DFT results

- the reaction AlH3(N(CH3)3)* → AlH3* + N(CH3)3* on Ir(111) precovered with 6.8 Cl per nm², 1.03 nm² cell: rev-vdW-DF2 (remark: this method missed its lab check on clean surfaces' barriers; an adsorbed state may be short-lived; it may split as it lands; only an estimate, as no saddle converged) activation energy from the adsorbed reactant 1.99 eV
- NH2N(a) → NH2(a) + N(a) on the Pt(111) facet: RPBE//rev-vdW-DF2 activation energy from the adsorbed reactant 1.07 eV
- reaction Co(acac)2* → Co(CH3C(O)CHC(CH2)O)(acac)* + H* on Co/Si-terminated CoSi(100) precovered with 2.6 N(CH3)2 per nm², 1.56 nm² cell, acac: acetylacetonate: rev-vdW-DF2 (remark: this method missed its lab check on clean surfaces' barriers) activation energy from the adsorbed reactant 0.80 eV, apparent activation energy relative to the gas-phase reactant -0.44 eV, change in apparent activation energy relative to the clean surface, both measured from the gas phase 1.85 eV
- reaction Rh(CH2CHCHCH2)(Cp)* → Rh(cyclo[CCHCHCHCH])(CH2CHCHCH2)* + H* on Rh(211) precovered with 1.7 (Cp) per nm², 1.78 nm² cell: rev-vdW-DF2 (remark: this method missed its lab check on clean surfaces' barriers; the layer rearranges into a higher form than its reference, and a lower one may exist; the search may have missed a lower arrangement of the layer) activation energy from the adsorbed reactant 0.45 eV, apparent activation energy relative to the gas-phase reactant -2.28 eV, change in apparent activation energy relative to the clean surface, both measured from the gas phase 1.05 eV
- the reaction Al(hfac)I* → AlI* + hfac* on Al/Cu-terminated θ-CuAl2(101), hfac: hexafluoroacetylacetonate: optB88-vdW//rev-vdW-DF2 (remark: the same calculation in rev-vdW-DF2 missed its lab check; the surface itself rearranges) activation energy from the adsorbed reactant 1.47 eV
- decomposition of SiICH2CHCH2* into SiCH2CHCH2* and I* over Ni/Si-terminated NiSi(010) (lattice constants ordered b < a < c): rev-vdW-DF2 (remark: this method missed its lab check) activation energy from the adsorbed reactant 0.12 eV
- reaction MoF6* → MoF5* + F* on Si-terminated Mo3Si(110) precovered with 14.8 F per nm², 1.35 nm² cell: r²SCAN+rVV10//rev-vdW-DF2 (remark: the same calculation in rev-vdW-DF2 missed its lab check on clean surfaces' barriers; the surface itself rearranges; the layer has a lower arrangement that the search missed; the saddle has no imaginary mode on a rigid slab; the layer rearranges into a higher form than its reference, and a lower one may exist; may include a further rebuilding of the surface) activation energy from the adsorbed reactant 0.29 eV
- *CH3CH2I → *CH3CHI + *H on CH2CHCHCH2*-precovered Ru(0001), 2.0 CH2CHCHCH2* nm⁻², 1.02 nm² cell: r²SCAN+rVV10//rev-vdW-DF2 (remark: the same calculation in rev-vdW-DF2 missed its lab check on clean surfaces' barriers; only an estimate, as no saddle converged; further bonds break past the saddle; the top lies below the separated reactants or products) activation energy from the adsorbed reactant 0.55 eV
- the reaction Si2Cl6* → 2 SiCl3* on Si-terminated C54-TiSi2(111) precovered with 5.1 I per nm², 1.36 nm² cell: rev-vdW-DF2 (remark: this method missed its lab check on clean surfaces' barriers; the surface itself rearranges; the barrier may be too low, as DFT didn't follow the whole path) activation energy from the adsorbed reactant 2.14 eV, apparent activation energy relative to the gas-phase reactant 1.64 eV
- H loss from C2H6* to give C2H5* and H* on the Si-terminated (210) facet of HfSi (axis convention b < c < a): RPBE//rev-vdW-DF2 activation energy from the adsorbed reactant 1.30 eV, apparent activation energy relative to the gas-phase reactant 1.37 eV
- the reaction CH2NH* → CH2* + NH* on Al-terminated Ni2Al3(10-11): optB88-vdW//rev-vdW-DF2 (remark: the same calculation in rev-vdW-DF2 missed its lab check) activation energy from the adsorbed reactant 1.33 eV, apparent activation energy relative to the gas-phase reactant -1.35 eV
- the reaction AlHF2* → AlHF* + F* on Al/Ru-terminated RuAl(110): RPBE//rev-vdW-DF2 (remark: the top lies below the separated reactants or products) activation energy from the adsorbed reactant 0.51 eV, apparent activation energy relative to the gas-phase reactant -1.57 eV
- reaction Al(CH3)(Cp)* → Al(Cp)* + CH3* on Al-terminated D023-ZrAl3(110): optB88-vdW//rev-vdW-DF2 (remark: the same calculation in rev-vdW-DF2 missed its lab check) activation energy from the adsorbed reactant 0.07 eV
- the reaction Si2H6* → SiH3SiH2* + H* on Si-terminated tetragonal MoSi2(112) precovered with 2.4 (CH3)3CN per nm², 1.65 nm² cell: r²SCAN+rVV10//rev-vdW-DF2 (remark: the same calculation in rev-vdW-DF2 missed its lab check on clean surfaces' barriers) activation energy from the adsorbed reactant 0.75 eV, reverse activation energy relative to the separately adsorbed products 1.72 eV, apparent activation energy relative to the gas-phase reactant 0.41 eV
- the reaction H2* → 2 H* on Al-terminated NiAl(100): r²SCAN+rVV10//rev-vdW-DF2 (remark: the same calculation in rev-vdW-DF2 missed its lab check) activation energy from the adsorbed reactant 0.22 eV, apparent activation energy relative to the gas-phase reactant 0.20 eV
- the reaction SiH3Cl* → SiH3* + Cl* on Si-terminated IrSi(011) (axes b < a < c) precovered with 8.9 Cl per nm², 1.57 nm² cell: optB88-vdW//rev-vdW-DF2 (remark: the same calculation in rev-vdW-DF2 missed its lab check on clean surfaces' barriers; the layer rearranges into a higher form than its reference, and a lower one may exist) activation energy from the adsorbed reactant 1.65 eV, reverse activation energy relative to the separately adsorbed products 1.90 eV, apparent activation energy relative to the gas-phase reactant 1.31 eV